Calculated properties

| Compound | Symmetry | System | Functional | Remark | Result |
|---|---|---|---|---|---|
| F impurity at the Σ7 (321)[-111] symmetric tilt grain boundary of face-centered cubic Cu | - | 0.96 nm² per solute atom | GGA-PBEsol | the same calculation in r2SCAN missed its lab check | lowest segregation energy, referenced to a substitutional site in bulk Cu (negative values favour segregation) -1.00 eV |
| OH-terminated α-cristobalite SiO<sub>2</sub>(101) with 4.9 single Si-OH groups per nm² | - | band of the antisymmetric deformation of CH3 bonded to Ga (4 modes per cell) at the reacting site after the step Hf-O-H* + GaMe3 → Hf-O-GaMe2* + CH4 (earlier: HfCl4 binds at O-H and loses Cl as HCl, then H2O replaces the grafted group's Cl with OH, releasing HCl (three times)), lateral cell size 1.6 nm² | rev-vdW-DF2 | such values missed their lab check in r2SCAN+rVV10; the product may have lower forms | intensity-weighted mean harmonic frequency 1405 cm^-1 |
| surface reaction SiHI<sub>3</sub>_ads → SiI<sub>3</sub>_ads + H_ads on CoSi<sub>2</sub>(110), Co/Si termination | - | - | harmonic transition-state theory on RPBE//rev-vdW-DF2 | it probably has a faster way to split; the saddle is mainly another motion than the bond's breaking | base-10 logarithm of the per-site reverse rate constant in s⁻¹ at 300 °C and unit coverages 3.7; base-10 logarithm of the reactive sticking coefficient at 300 °C -6.5 |
| amorphous InGaZnO<sub>4</sub> surface carrying 6.9 × 10¹⁴ OH/cm² | - | band of the Si-O stretch of O bonded to Ga and Si (mixed with the Ga-O stretch of O bonded to Ga and Si; one mode per cell) at the reacting site before the step O-SiH3* + H2O → O-SiH2(OH)* + H2 (earlier: SiH3(NiPr2) binds at O-H and loses NiPr2 as HNiPr2), lateral cell size 1.2 nm² | GGA-PBEsol | one small patch, and a learned potential made the glass | average interatomic distance in the bonds that stretch 1.632 Å |
| bare (100) face of MgO | - | surface Mg atom (bonded to 5 O, and to F of the adsorbate; level with the adsorbate-free surface's top heavy atom; one of 3 alike) beside intact adsorbed hexafluorobutadiene, adsorbate coverage of 0.71 per nm² | r²SCAN ΔSCF on r²SCAN+rVV10 geometries | its lab check passed, but had no case like this; at best metastable, as a reacted form is lower | Mg 2p3/2 binding energy shift relative to the substrate peak 0.92 eV; initial-state term of ΔE<sub>B</sub>(Mg 2p3/2) relative to the substrate line 0.67 eV; final-state contribution to the Mg 2p3/2 core-level shift relative to the substrate peak 0.25 eV |
| In-Zn-O in the amorphous phase (In:Zn at. ratio 1:2) | - | Zn atom (bonded to 5 O; to 4 O without the defect; 3.44 Å from the defect) at interstitial H (charge -1; as a hydroxyl; nearest metals Zn at 2.4 Å, In at 2.5 Å, Zn at 2.6 Å, In at 2.7 Å and Zn at 2.7 Å) | r²SCAN | not checked against measurements; a learned potential made the glass; it may ionize in a larger cell; metals trap two of the electrons, and in HSE06 such forms are almost never as stable as charge +1; without the cell's charged background, about 0.2 eV higher per unit of positive charge; with the core hole its sign may differ | initial-state Zn 1s core-level binding energy shift relative to the Zn average in the defect-free film -0.58 eV; initial-state contribution to the Zn 1s binding energy shift, referenced to the same atom with no defect present -0.40 eV |
| near-interface hydrogen interstitial in a-SiO<sub>2</sub>/ML-MoS<sub>2</sub> | - | interface 2, 0.4 Å deep in monolayer MoS<sub>2</sub>, binds 1 O when in charge state +1 and 1 S when in charge state -1 | HISS | one site in one model; its depth differs with its charge; the same calculation in HSE06 missed its lab check | (+1/0) charge transition level above the VBM of monolayer MoS<sub>2</sub> 1.56 eV |
| a Si vacancy near the interface of Al2O3 on 4H-SiC(0001) | - | 5.9 Å into the 4H-SiC from interface 1, the Si face, (0001), of 4H-SiC against Al2O3, at a site bonded to 4 C | HSE | one site in one model; the defect moves or rebonds away from this site; this method missed its lab check | vertical +2-to-+1 level measured from the valence band maximum of 4H-SiC 1.74 eV; energy gained by relaxing the defect in charge state +1 from the geometry of charge state +2 0.38 eV; vertical +1-to-+2 level measured from the valence band maximum of 4H-SiC 0.98 eV; energy gained by relaxing the defect in charge state +2 from the geometry of charge state +1 0.39 eV; configuration-coordinate difference ΔQ between the +2 and +1 charge states 0.9 amu^½ Å |
| Nb<sub>2</sub>N | #162 | C interstitial (C<sub>i</sub>), alternative low-energy site, C kicks out a host N atom and occupies its site, coordinated by 6 Nb and 1 N, 0.14 Å from the nearest ideal N position, with host N displaced off-lattice | r²SCAN | rough, from a coarse k-mesh | V<sub>rel</sub> 4.0 Å^3 |
| substitutional C on the Si site near the interface of SiO<sub>2</sub> on the polar faces of 4H-SiC, model 3 | - | z = 3.2 Å on the 4H-SiC side of interface 1 (Si-face (0001) 4H-SiC against SiO<sub>2</sub>), bonded to 4 C atoms | HSE | one site in one model | total spin moment in charge state -1 1 μB; nearest-neighbor distance of the C atom, to C, charge state -1 1.565 Å; q<sub>IAO</sub>(C), charge state -1 -0.75 e; highest Hirshfeld atomic spin density, on C, q = -1 0.51 μB |
| pristine W(110) surface | - | reaction NMe2* + H* → HNMe2 (ligand's removal by adsorbed hydrogen; following HNMe2 → NMe2* + H*), 1.13 nm² slab cell | transition-state theory on rev-vdW-DF2//r²SCAN+rVV10 | not checked against measurements; the products lie above the transition state | log10 k (k in s⁻¹) at 100 °C -7.2; log10 k (k in s⁻¹) at 200 °C -2.7; log10 k (k in s⁻¹) at 300 °C 0.2; log10 k (k in s⁻¹) at 400 °C 2.2 |
| monoclinic HfO<sub>2</sub>(-111) hydroxylated to 2.3 terminal OH/nm² and 2.3 bridging OH/nm², with 2.3 H<sub>2</sub>O/nm² | - | reaction O-H* + BCl3 → O-BCl2* + HCl (first ligand exchange), periodic cell with a 1.31 nm² cross section | r²SCAN+rVV10 | not checked against measurements | reaction energy at the best site found, after byproduct desorption and relative to the separated reactants -1.68 eV |